First-principles data

crystal, space group, system, functional, remark, result
"amorphous C96H54 (a-C:H, [H] = 36 at.%)", -, "one Xe atom, lowest-energy solute site in one amorphous cell, centred 2.36 Å from the nearest atom of the solute-free host, minimum solute–host separation r(Xe–H) = 2.67 Å", r²SCAN on r²SCAN+rVV10 geometries, not checked against measurements; the glass is a bond-switching model, "E_sol (vs. free gas, < 0 if bound) 0.96 eV"
wurtzite GaN, P63mc, "Ni on Ga's site, neutral, 3 unpaired electrons, 1e20 defects/cm³", HSE06 (partly with r²SCAN force constants) + T-matrix and Boltzmann transport, the same calculation in r2SCAN missed its lab check; leaves out scattering by the defect's spin or reorientation, average rate of phonon scattering by defects at 1 THz 0.0048 ns⁻¹; average rate of phonon scattering by defects at 1.5 THz 0.025 ns⁻¹; average rate of phonon scattering by defects at 2 THz 0.082 ns⁻¹; average rate of phonon scattering by defects at 3 THz 0.44 ns⁻¹; average rate of phonon scattering by defects at 4 THz 1.5 ns⁻¹; average rate of phonon scattering by defects at 6 THz 4.0 ns⁻¹